{"compound": "MnFeF6", "space_group": "P21/c", "method": "r²SCAN+U", "E_form [eV per atom]": -2.70}
{"compound": "Na₂NiTi₆N₉", "space_group": "C2/m", "method": "DFT-r2SCAN", "crystallographic density D_x [g cm⁻³]": 4.49, "formation energy ΔE_cp relative to the most competing phases [meV/atom]": 35, "cohesive energy E_c [eV per atom]": 5.74}
{"compound": "Au₄MoTe₄", "space_group": "P1̄", "method": "r²SCAN+rVV10", "E_form [eV per atom]": -0.04}
{"compound": "AgPN₂", "space_group": "I4̄2d", "method": "DFT-HSE06", "HSE06 Young's modulus [GPa]": 243, "shear modulus G [GPa]": 93.8, "bulk modulus B [GPa]": 196}
{"compound": "MgSn₂Sb₂", "space_group": "R3̄m", "method": "r²SCAN+rVV10", "volume [Å3/atom]": 28.1}
{"compound": "Tl3GaSb4", "space_group": "Cm", "method": "r²SCAN+rVV10", "crystallographic density D_x [g cm⁻³]": 7.75, "formation energy ΔE_cp relative to the most competing phases [meV/atom]": 87, "cohesive energy E_c [eV per atom]": 2.64, "D(E_F) [per eV per atom]": 0.26}
{"compound": "Y₂C₃Sb", "space_group": "C2/m", "method": "PET-MAD, harmonic, on a structure that the potential relaxed and DFT didn't", "MLIP-predicted lowest ω_opt(Γ) (< 0 if imaginary) [cm-1]": 27, "highest Γ-point phonon frequency without LO-TO splitting (machine-learning potential) [cm-1]": 1635, "lowest phonon frequency at cell-doubling wavevectors from a machine-learning potential (negative if imaginary) [cm-1]": -27, "MLIP minimum phonon frequency ω_min (negative if imaginary, otherwise 0) [cm-1]": -27, "highest phonon wavenumber calculated with a machine-learning force field [cm-1]": 1635}
{"compound": "HfGeF8", "space_group": "P21/c", "method": "r²SCAN+rVV10", "volume [Å3/atom]": 14.7}
{"compound": "ScTiPt₂", "space_group": "Pmm2", "method": "DFT-r2SCAN", "volume [Å3/atom]": 17.2}
{"compound": "Mn2FeWO6", "space_group": "P1", "method": "r²SCAN+U+rVV10", "calculated bandgap [eV]": 1.70}
{"compound": "ScSnSbS5", "space_group": "P-1", "method": "r²SCAN+rVV10", "volume [Å3/atom]": 23.8}
{"compound": "RbRaAs", "space_group": "F4̄3m", "method": "DFT-r2SCAN", "calculated bandgap [eV]": 0.72}